crystal & system & functional & remark & decadic logarithm of the forward rate coefficient in s⁻¹ at 200 °C & decadic logarithm of the forward rate coefficient in s⁻¹ at 300 °C & decadic logarithm of the forward rate coefficient in s⁻¹ at 400 °C & log10 of the reverse rate constant in s⁻¹ at 300 °C, per site at unit coverages \\
\hline
NH$_3$* dissociation to NH$_2$* + H* on F/Mo(110) with 10.7 F atoms/nm² & A = 1.12 nm² & harmonic transition-state theory on rev-vdW-DF2 & this method missed its lab check on clean surfaces' barriers; the layer has a lower arrangement that the search missed; the barrier may be too high, as the path starts above the reactants' lowest state & 4.6 & 6.0 & 7.0 & 1.5 \\
BHOC(CF$_3$)(CHC(CF$_3$)(O))(a) → BOC(CF$_3$)(CHC(CF$_3$)(O))(a) + H(a) on ruthenium(0001) & - & harmonic transition-state theory on rev-vdW-DF2 & this method missed its lab check on barriers & 11.7 & 12.0 & 12.2 & 11.5 \\